DFT results

According to harmonic transition-state theory on rev-vdW-DF2, the reaction Ni(CH2CHCH)* → Ni* + CH2CHCH* on Ni-terminated δ-Ni2Si(100) (axes b < a < c) precovered with 8.6 SiCl per nm² (cell cross-section 1.05 nm^2) (remark: this method missed its lab check on clean surfaces' barriers; the layer rearranges into a lower form than its reference; the surface itself rearranges; the layer rearranges into a higher form than its reference, and a lower one may exist; the layer has a lower arrangement that the search missed; the barrier may be far too high, as the path may not begin at the reactant's lowest pose; the saddle has no imaginary mode on a rigid slab) has a log10 of the reverse rate constant in s⁻¹ at 300 °C, per site at unit coverages of 6.9.

According to HSE06-D3(BJ)//r2SCAN+rVV10, the reaction O-H* + Zr(NMe2)4 → O-Zr(NMe2)3* + HNMe2 (first ligand exchange) on OH-covered a-SiO2 with 4.1 OH sites per nm² (slab area 1.45 nm² per cell) (remark: not checked against measurements; one patch of a glass that a learned potential made; other bonds change too) has an E(separated products) − E(separated reactants) of -1.68 eV, a ΔE (separated reactants → adsorbed products, before desorption) of -2.46 eV and an energy of desorption of the volatile reaction product of 0.78 eV.